{"formula": "BaRh2GaP", "sg": "Fmm2", "xc": "r²SCAN+D3(BJ)-ATM+SOC", "density of states within about 0.4 eV of the Fermi level [states/eV per atom]": 0.271}